- Sr3Au2Al7 (R-3m): r2SCAN mean Bader basin volume (Sr) 19.2 Å³, mean Bader basin volume (Au) 30.6 Å³, mean Bader basin volume (Al) 20.3 Å³
- Ca2Nb2O7 (P-1): r2SCAN bulk modulus 85 GPa
- CuPPtSe2 (Cmc2_1): r2SCAN interband onset 0.38 eV, sunlight absorbed by an opaque piece 55 %, daylight through a 10 nm film 24 %, width of hyperbolic range 0.00 eV, mean interband ε2 from 800 to 2500 nm 12
- BaRh2Sn2 (P4/nmm): r2SCAN resistivity times mean free path along worst axis 77.6 ×10⁻¹⁶ Ω m²